Compound; Space group; System; Theory; Remark; Result
W; No. 229; randomly placed Ru atoms on W sites, defect-to-lattice-site ratio 6.0:100, frozen ions, orientationally averaged; PBEsol + Kubo-Greenwood; -; "residual resistivity ρ0 20.0 micro-ohm cm; residual resistivity per unit defect concentration 3.3 μΩ cm per % of sites"
non-crystalline Ru50W50; -; melt-quenched, static structure; r2SCAN + Kubo-Greenwood on PBEsol geometries; "this method missed its lab check on glasses; a learned potential made the glass"; residual resistivity 120 micro-ohm cm
N1 Zr1; No. 225; randomly placed Cu atoms on Zr sites, c = 2.9/100 per lattice site, or 6% relative to Zr sites only, static ions, directional average; LDA + Kubo-Greenwood on PBEsol geometries; -; "residual resistivity ρ0 15.0 micro-ohm cm; residual resistivity per unit defect concentration 5.2 μΩ cm per % of sites"
Al1 Ni1; No. 221; randomly placed Si atoms on Al sites, c = 25.0/100 per lattice site, or 50% relative to Al sites only, static ions, directional average; PBEsol + Kubo-Greenwood; -; "residual resistivity ρ0 13.0 micro-ohm cm; residual resistivity per unit defect concentration 0.52 μΩ cm per % of sites"
Ru2Al3; I4/mmm; randomly placed Cl atoms on Al sites, 6.0 per 100 lattice sites, or 10% of the Al sites, atoms at rest, averaged over directions; r2SCAN + Kubo-Greenwood on PBEsol geometries; -; "residual resistivity ρ0 264 micro-ohm cm; residual resistivity per unit defect concentration 44 μΩ cm per % of sites"
Al1 Ti3; No. 194; randomly placed Al vacancies, c = 6.2/100 per lattice site, or 25% relative to Al sites only, static ions, directional average; r2SCAN + Kubo-Greenwood on PBEsol geometries; "over 15% unsure, as the sampled cells differ; unreliable and perhaps mostly an artifact, as the method gives even the perfect crystal a sizable resistivity; the host has few or slow carriers, so it may be off severalfold; the lattice partly rebuilt itself on relaxing; a cell changed shape, which a film might not allow; not fully relaxed"; "residual resistivity ρ0 165 micro-ohm cm; residual resistivity per unit defect concentration 26 μΩ cm per % of sites"
Ni1 Si1; No. 62; randomly placed Ir atoms on Ni sites, c = 3.1/100 per lattice site, or 6% relative to Ni sites only, static ions, directional average; PBEsol + Kubo-Greenwood; over 15% unsure, as the sampled cells differ; "residual resistivity ρ0 16.4 micro-ohm cm; residual resistivity per unit defect concentration 5.2 μΩ cm per % of sites"
Al; No. 225; randomly placed Sb atoms on Al sites, defect-to-lattice-site ratio 2.9:100, frozen ions, orientationally averaged; PBEsol + Kubo-Greenwood; -; "residual resistivity ρ0 2.6 micro-ohm cm; residual resistivity per unit defect concentration 0.90 μΩ cm per % of sites"
NiSi2; Fm-3m; randomly placed Al atoms on Si sites, 12.1 per 100 lattice sites, or 18% of the Si sites, atoms at rest, averaged over directions; LDA + Kubo-Greenwood on PBEsol geometries; "over 15% unsure, as the sampled cells differ; the extrapolation to zero broadening is over 20% unsure; functionals differ widely on it"; "residual resistivity ρ0 11.4 micro-ohm cm; residual resistivity per unit defect concentration 0.94 μΩ cm per % of sites"
Ta; No. 229; randomly placed interstitial F atoms, defect-to-lattice-site ratio 6.0:100, frozen ions, orientationally averaged; r2SCAN + Kubo-Greenwood on PBEsol geometries; not checked against measurements; "residual resistivity ρ0 36.4 micro-ohm cm; residual resistivity per unit defect concentration 6.1 μΩ cm per % of sites"
non-crystalline Ru48W12C40; -; melt-quenched, static structure; r2SCAN + Kubo-Greenwood on PBEsol geometries; "this method missed its lab check on glasses; some light atoms bonded to each other; a learned potential made the glass"; residual resistivity 168 micro-ohm cm